| Compound | Symmetry | System | Theory | Remark | Result |
|---|---|---|---|---|---|
| orthorhombic Rh3Ga(100) slab | Pmmn | thickness t = 8.7 Å | LDA | doubtful: it includes the strain energy of another functional's geometry | surface energy per unit area 2.01 J/m^2 |
| tetragonal ScTiNi2(110) slab | P4/mmm | thickness t = 4.3 Å | BEEF-vdW | - | vacuum work function 3.66 eV |